Compound, Method, Remark, Result
Pm-3m FeNi3(111) on R-3m GeSb2Te4(0001), r2SCAN+rVV10, this method failed a lab check: work of separation, separation work 1.47 J/m^2
α-Ge3N4(10-10)/hexagonal InN(11-20) stack, r2SCAN+rVV10, -, separation work 1.65 J/m^2; shortest interatomic distance across the interface 1.81 Å; interface dipole 0.354 eV
R-3m B6P(10-11) on F-43m TiPtGe(110), r2SCAN+rVV10, -, separation work 2.90 J/m^2; shortest interatomic distance across the interface 2.20 Å; interface dipole 0.989 eV
"cubic NaF(100)/cubic CdTe(110) stack, fit 2", r2SCAN+rVV10, -, separation work 0.157 J/m^2; shortest interatomic distance across the interface 2.37 Å; interface dipole -1.39 eV
Fm-3m YB12(111) on Pmmn Cu3Sn(100), r2SCAN+rVV10, -, separation work 3.43 J/m^2; shortest interatomic distance across the interface 2.12 Å; contact potential across the interface 1.22 eV
orthorhombic K2PtS2(001)/monoclinic BiVO4(010) stack, r2SCAN+rVV10, -, separation work 0.591 J/m^2; shortest interatomic distance across the interface 2.66 Å; interface dipole -2.91 eV
pyrite-type PdAs2(100)/tetragonal BaO2(001) stack, r2SCAN+rVV10, this method failed a lab check: work of separation, separation work 0.467 J/m^2
Li(110)/BaO-terminated BaZrO3(001), r2SCAN+rVV10, this method failed a lab check: a work of adhesion's change between two substrates, ideal work of separation (W_sep) 0.770 J/m^2; work of adhesion (limited to the metal's work of cohesion) 0.775 J/m^2; contact angle 65.6 degrees
I4/mcm Hf2Ge(101) on P63/mmc GaSe(0001), r2SCAN+rVV10, this method failed a lab check: work of separation, separation work 0.700 J/m^2
P4/mmm NbIr(101) on R-3c Ga2O3(0001), r2SCAN+rVV10, this method failed a lab check: work of separation, separation work 2.49 J/m^2
orthorhombic antiperovskite Ca3AsN(110)/tetragonal YPO4(100) stack, r2SCAN+rVV10, -, separation work 0.792 J/m^2; shortest interatomic distance across the interface 2.32 Å; interface dipole -0.574 eV
cubic CsF(100)/cubic SrS(100) stack, r2SCAN+rVV10, -, separation work 0.610 J/m^2; shortest interatomic distance across the interface 2.64 Å; interface dipole -2.31 eV
half-Heusler YPtSb(110)/cubic InSb(110) stack, r2SCAN+rVV10, -, separation work 1.57 J/m^2; shortest interatomic distance across the interface 2.80 Å; interface dipole -0.211 eV
α-Cr2O3(01-12)/cubic MgS(100) stack, r2SCAN+rVV10, -, separation work 2.14 J/m^2; shortest interatomic distance across the interface 2.03 Å; interface dipole 0.347 eV
tetragonal Sn(100)/orthorhombic AuSn4(001) stack, r2SCAN+rVV10, -, separation work 0.932 J/m^2; shortest interatomic distance across the interface 2.97 Å; contact potential across the interface -0.202 eV
trigonal HfSe2(0001)/hexagonal WSe2(0001) stack, r2SCAN+rVV10, -, separation work 0.282 J/m^2; shortest interatomic distance across the interface 3.57 Å; interface dipole 0.0931 eV
cubic V3Sn(100)/tetragonal Pd4S(001) stack, r2SCAN+rVV10, -, separation work 4.42 J/m^2; shortest interatomic distance across the interface 2.39 Å; contact potential across the interface -0.894 eV
R-3c Al2O3(01-12) on I41/amd NbBO4(110), r2SCAN+rVV10, -, separation work 0.977 J/m^2; shortest interatomic distance across the interface 1.82 Å
I41/a ZrGeO4(001) on Fd-3m Ge(111), r2SCAN+rVV10, -, separation work 0.565 J/m^2; shortest interatomic distance across the interface 2.02 Å; interface dipole 0.145 eV
Pm-3m LaSn3(110) on F-43m CdTe(110), r2SCAN+rVV10, this method failed a lab check: work of separation, separation work 1.08 J/m^2
"cubic GeTe(100)/trigonal CdAs2O6(10-10) stack, fit 2", r2SCAN+rVV10, -, separation work 0.824 J/m^2; shortest interatomic distance across the interface 1.72 Å; interface dipole -1.17 eV
tetragonal Sr3SiO5(100)/trigonal BaMg2P2(10-11) stack, r2SCAN+rVV10, -, separation work 1.11 J/m^2; shortest interatomic distance across the interface 1.97 Å; interface dipole -2.26 eV
"Pnma Rb2ZnCl4(011) on P63mc MgTe(10-10), fit 2", r2SCAN+rVV10, -, separation work 0.388 J/m^2; shortest interatomic distance across the interface 2.48 Å; interface dipole -0.759 eV
orthorhombic perovskite SrRuO3(010)/tetragonal Ga2AsP(001) [zincblende (100)] stack, r2SCAN+rVV10, this method failed a lab check: work of separation, separation work 2.14 J/m^2
"cubic Ca(111)/TaN(10-10) (P-6m2) stack, fit 2", r2SCAN+rVV10, -, separation work 2.09 J/m^2; shortest interatomic distance across the interface 2.36 Å; contact potential across the interface -2.44 eV
Im-3m Na(111) on Pbcm CaNb2O4(010), r2SCAN+rVV10, this method failed a lab check: work of separation, separation work 1.09 J/m^2
chalcopyrite CuBS2(103)/tetragonal SnO2(101) stack, r2SCAN+rVV10, -, separation work 0.793 J/m^2; shortest interatomic distance across the interface 1.91 Å; interface dipole -0.783 eV
hexagonal MoTe2(0001)/rhombohedral Sb2Te3(0001) stack, r2SCAN+rVV10, -, separation work 0.270 J/m^2; shortest interatomic distance across the interface 3.76 Å; interface dipole -0.0417 eV
orthorhombic SrHfO3(101)/tetragonal Ca2ZnN2(001) stack, r2SCAN+rVV10, -, separation work 1.35 J/m^2; shortest interatomic distance across the interface 2.23 Å; interface dipole 2.48 eV
α-BiNbO4(010)/spinel ZnCr2O4(111) stack, r2SCAN+rVV10, -, separation work 1.07 J/m^2; shortest interatomic distance across the interface 1.92 Å; interface dipole -1.46 eV
Fm-3m ScN(100) on P63mc GaN(10-10), r2SCAN+rVV10, -, separation work 1.23 J/m^2; shortest interatomic distance across the interface 2.11 Å; interface dipole -1.18 eV
trigonal CaZn2As2(0001)/cubic MgS(100) stack, r2SCAN+rVV10, -, separation work 0.657 J/m^2; shortest interatomic distance across the interface 2.48 Å; interface dipole 0.900 eV